PBEsol (partly with r2SCAN force constants) + T-matrix and Boltzmann transport gives a Bi substitutional on Ga in wurtzite GaN (neutral, 1e20 defects/cm³, 300 K, relaxation-time approximation) (remark: the same calculation in r2SCAN missed its lab check) a phonon frequency at 50% cumulative lattice thermal conductivity of 4.0 THz and a MFP below which phonons contribute 50% of the lattice thermal conductivity of 110 nm.

HSE06 (partly with r2SCAN force constants) + T-matrix and Boltzmann transport gives an As substitutional on Ga in monoclinic Ga2O3 (octahedral Ga site, charge +2, no free-carrier scattering, 1e20 defects/cm³, 300 K, relaxation-time approximation) (remark: the same calculation in r2SCAN missed its lab check on dopants that give free carriers; the defect's scattering is probably a little low) a phonon frequency at 50% cumulative lattice thermal conductivity of 2.2 THz and a MFP below which phonons contribute 50% of the lattice thermal conductivity of 76 nm.

HSE06 (partly with r2SCAN force constants) + T-matrix and Boltzmann transport predicts that a B substitutional on Si in 4H-SiC (4H polytype, hexagonal (h) Si site, charge -1, no free-carrier scattering, 1e20 defects/cm³, 300 K, relaxation-time approximation) (remark: the same calculation in r2SCAN missed its lab check on dopants that give free carriers; the defect's scattering is probably a little low) has a phonon frequency at 50% cumulative lattice thermal conductivity of 4.4 THz and a MFP below which phonons contribute 50% of the lattice thermal conductivity of 1100 nm.

PBEsol (partly with r2SCAN force constants) + T-matrix and Boltzmann transport gives V on Hf's site in monoclinic HfO2 (space group P21/c) (charge +1, no free-carrier scattering, 1e20 defects/cm³, 300 K, relaxation-time approximation) (remark: the same calculation in r2SCAN missed its lab check on dopants that give free carriers; the defect's scattering is probably a little low; the host's anharmonic force constants fit less well than usual) a phonon frequency at 50% cumulative lattice thermal conductivity of 2.1 THz and a MFP below which phonons contribute 50% of the lattice thermal conductivity of 40 nm.

HSE06 (partly with r2SCAN force constants) + T-matrix and Boltzmann transport gives a Se substitutional on As in cubic AlAs (charge +1, no free-carrier scattering, 1e20 defects/cm³, 300 K, relaxation-time approximation) (remark: the same calculation in r2SCAN missed its lab check on dopants that give free carriers; the defect's scattering is probably a little low; the change in the bonds probably reaches beyond the atoms calculated) a phonon frequency at 50% cumulative lattice thermal conductivity of 2.4 THz and a MFP below which phonons contribute 50% of the lattice thermal conductivity of 320 nm.

r2SCAN + T-matrix and Boltzmann transport gives a substitutional Pd atom in C (space group Fd-3m) (charge -1, 3 unpaired electrons, no free-carrier scattering, 1e20 defects/cm³, 300 K, relaxation-time approximation) (remark: this method missed its lab check on dopants that give free carriers; leaves out scattering by the defect's spin or reorientation) a phonon frequency at 50% cumulative lattice thermal conductivity of 12 THz and a MFP below which phonons contribute 50% of the lattice thermal conductivity of 170 nm.

HSE06 (partly with r2SCAN force constants) + T-matrix and Boltzmann transport gives an interstitial Li atom in cubic BAs (charge +1, no free-carrier scattering, 1e20 defects/cm³, 300 K, relaxation-time approximation) (remark: the same calculation in r2SCAN missed its lab check on dopants that give free carriers) a phonon frequency at 50% cumulative lattice thermal conductivity of 4.3 THz and a MFP below which phonons contribute 50% of the lattice thermal conductivity of 430 nm.

HSE06 (partly with r2SCAN force constants) + T-matrix and Boltzmann transport predicts that Co on Ga's site in ZnInGaO4 (space group R3m) (ordered model, neutral, 2 unpaired electrons, 1e20 defects/cm³, 300 K, relaxation-time approximation) (remark: the same calculation in r2SCAN missed its lab check; leaves out scattering by the defect's spin or reorientation; the real, disordered material conducts heat much less well) has a phonon frequency at 50% cumulative lattice thermal conductivity of 1.8 THz and a MFP below which phonons contribute 50% of the lattice thermal conductivity of 180 nm.

PBEsol (partly with r2SCAN force constants) + T-matrix and Boltzmann transport gives a F substitutional on As in zinc blende InAs (space group F-43m) (charge +2, F relaxed off the site, no free-carrier scattering, 1e20 defects/cm³, 300 K, relaxation-time approximation) (remark: the same calculation in r2SCAN missed its lab check on dopants that give free carriers; the defect's scattering is probably a little low; the host's gap nearly or wholly closes in this functional; rough, as a distortion around the defect is nearly unstable) a phonon frequency at 50% cumulative lattice thermal conductivity of 0.70 THz and a MFP below which phonons contribute 50% of the lattice thermal conductivity of 180 nm.

PBEsol (partly with r2SCAN force constants) + T-matrix and Boltzmann transport gives a B substitutional on Ga in cubic GaSb (neutral, 1e20 defects/cm³, 300 K, relaxation-time approximation) (remark: the same calculation in r2SCAN missed its lab check; the host's gap nearly or wholly closes in this functional) a phonon frequency at 50% cumulative lattice thermal conductivity of 1.0 THz and a MFP below which phonons contribute 50% of the lattice thermal conductivity of 450 nm.

PBEsol (partly with r2SCAN force constants) + T-matrix and Boltzmann transport predicts that a B substitutional on In in cubic InP (space group F-43m) (neutral, 1e20 defects/cm³, 300 K, relaxation-time approximation) (remark: the same calculation in r2SCAN missed its lab check) has a phonon frequency at 50% cumulative lattice thermal conductivity of 1.1 THz and a MFP below which phonons contribute 50% of the lattice thermal conductivity of 470 nm.

HSE06 (partly with r2SCAN force constants) + T-matrix and Boltzmann transport predicts that a Cd substitutional on Ga in ZB GaAs (charge -1, no free-carrier scattering, 1e20 defects/cm³, 300 K, relaxation-time approximation) (remark: the same calculation in r2SCAN missed its lab check on dopants that give free carriers; the defect's scattering is probably a little low) has a phonon frequency at 50% cumulative lattice thermal conductivity of 1.5 THz and a MFP below which phonons contribute 50% of the lattice thermal conductivity of 150 nm.